DFT results

HfPtAl intermetallic (P6<sub>3</sub>/mmc) / RPA@r2SCAN / heat of formation: -0.93 eV atom⁻¹
Zn<sub>2</sub>Sn<sub>2</sub>As<sub>3</sub>Sb (C2), -2.4% biaxial strain in the (001) plane, other dimensions held / DFT (PBEsol) (remark: without LO-TO splitting) / ω<sub>max</sub>(Γ): 255 cm^-1
La<sub>2</sub>Ru<sub>2</sub>SiGe (Imma) / PET-OMAD-S (machine-learned potential) / Hill-averaged shear modulus G<sub>H</sub>: 34.01 GPa / E<sub>Hill</sub>: 89.71 GPa / highest Γ-point phonon frequency of the simulation cell: 340.0 cm^-1 / energy relative to the composition-weighted average of LaRuGe and LaRuSi in their P4/nmm forms: -0.541 meV atom⁻¹ / polycrystalline Poisson's ratio ν (Hill average): 0.319 / longitudinal sound velocity v<sub>l</sub> (polycrystalline): 4.109 km/s
lanthanum gallium fluoride LaGaF<sub>6</sub> (R-3) / DFT (r2SCAN) (remark: doubtful: the cell's symmetry or starting geometry may have kept it from a lower structure) / static relative permittivity: 6.2
ordered Sn<sub>0.5</sub>Si<sub>0.5</sub>O<sub>2</sub> (I-4) / PBEsol+D3(BJ) / cell volume per atom: 16.8 Å3/atom
In<sub>3</sub>Ga<sub>2</sub>P<sub>2</sub>Sb<sub>3</sub> (R3m), +0.5% uniaxial strain along [0001] / r2SCAN+D4 / cell volume per atom: 28.7 Å3/atom
α-zinc pyrovanadate, +1.5% shear strain between [010] and [100] / DFT (r2SCAN) (remark: without LO-TO splitting) / ω<sub>max</sub>(Γ): 980 cm^-1
YGaF6 (Fm-3m) / PET-MAD-S 1.6 (machine-learned potential) / min. optical phonon freq. at Γ (imag. as negative): -42.84 cm^-1